{"compound": "VNaN2", "space_group": "I-42d, No. 122", "method": "r2SCAN", "sodium electric field gradient (Vzz) [×10²¹ V/m²]": 1.11, "ηQ(Na)": 0.00, "magnitude of the Na quadrupole coupling constant [MHz]": 2.79, "Na NQR frequency ν_NQR (highest line) [MHz]": 1.39, "vanadium electric field gradient (Vzz) [×10²¹ V/m²]": -0.07, "ηQ(V)": 0.00}
{"compound": "C15 Pt2Pr", "method": "r2SCAN", "praseodymium electric field gradient (Vzz) [×10²¹ V/m²]": 0.00}
{"compound": "Sc4As2TeSe", "space_group": "P2/m, No. 10", "method": "r2SCAN", "tellurium electric field gradient (Vzz) [×10²¹ V/m²]": 1.90, "ηQ(Te)": 0.53, "selenium electric field gradient (Vzz) [×10²¹ V/m²]": 1.84, "ηQ(Se)": 0.63}
{"compound": "TlLaCdBr6", "space_group": "P-31c", "method": "r2SCAN+rVV10", "thallium electric field gradient (Vzz) [×10²¹ V/m²]": 0.48, "ηQ(Tl)": 0.00, "lanthanum electric field gradient (Vzz) [×10²¹ V/m²]": 1.72, "ηQ(La)": 0.00, "magnitude of the La quadrupole coupling constant [MHz]": 8.58, "La NQR frequency ν_NQR (highest line) [MHz]": 1.84}
{"compound": "Ga3CsI8", "space_group": "C2/m, No. 12", "method": "r2SCAN+rVV10", "cesium electric field gradient (Vzz) [×10²¹ V/m²]": 6.35, "ηQ(Cs)": 0.92, "magnitude of the Cs quadrupole coupling constant [MHz]": 0.526, "Cs NQR frequency ν_NQR (highest line) [MHz]": 0.103}
{"compound": "K3GdF6", "space_group": "P21/c", "method": "r2SCAN", "gadolinium electric field gradient (Vzz) [×10²¹ V/m²]": 5.42, "ηQ(Gd)": 0.45, "magnitude of the Gd quadrupole coupling constant [MHz]": 167, "Gd NQR frequency ν_NQR (highest line) [MHz]": 86.0}
{"compound": "Rh5WZr6", "space_group": "Immm, No. 71", "method": "r2SCAN", "tungsten electric field gradient (Vzz) [×10²¹ V/m²]": -1.83, "ηQ(W)": 0.15}
{"compound": "BiLa2Se", "space_group": "R-3m, No. 166", "method": "r2SCAN+rVV10", "lanthanum electric field gradient (Vzz) [×10²¹ V/m²]": 1.08, "ηQ(La)": 0.00, "magnitude of the La quadrupole coupling constant [MHz]": 5.40, "La NQR frequency ν_NQR (highest line) [MHz]": 1.16, "bismuth electric field gradient (Vzz) [×10²¹ V/m²]": 3.39, "ηQ(Bi)": 0.00}